Simulation summary

With HSE06, we obtain for ordered CaMnSn0.75Ge0.25 (I4mm, no. 107) (remark: not the ground state) a net spin moment of 1.59 μ_B/atom.
Calculations on CoMoEuP2 (I-4m2, no. 119) (on the lattice of EuFeCoP2) with LDA+U yield a net spin moment of 1.42 μ_B/atom.
Calculations on Co2Mn (Fd-3m, no. 227) with PBEsol+SOC yield a net spin moment of 2.28 μ_B/atom.
With r2SCAN+D3(BJ), we obtain for ordered ReS1.25Se0.75 (P3m1, no. 156) (on the lattice of W4S5Se3) (remark: doubtful: the cell isn't fully relaxed) a net spin moment of 0.26 μ_B/atom.
With HSE12, we obtain for AlTiRu (I4mm, no. 107) (+6.75% shear strain between [110] and [001]) a net spin moment of 0.33 μ_B/atom.
With LAK, we obtain for Co5AlTa2 (C222, no. 21) a net spin moment of 0.52 μ_B/atom.
With PBEsol, we obtain for AgCr4NiS8 (F-43m) (remark: doubtful) a net spin moment of 0.65 μ_B/atom.
With N12-SX, we obtain for TaTiO4 (I4_1md, no. 109) a net spin moment of 0.17 μ_B/atom.
With LDA, we obtain for SnOs2MnSc2 (P-3m1, no. 164) a net spin moment of 0.46 μ_B/atom.
With HSE06, we obtain for ordered MgMnSi0.75Ge0.25 (I4mm, no. 107) (+1.5% uniaxial strain along [110]) (remark: not the ground state) a net spin moment of 1.37 μ_B/atom.
Calculations on MnHfH6 (R-3m) with HISS yield a net spin moment of 0.12 μ_B/atom.
With r2SCAN, we obtain for Co3Ni2Pt (P4/mmm, no. 123) a net spin moment of 1.28 μ_B/atom.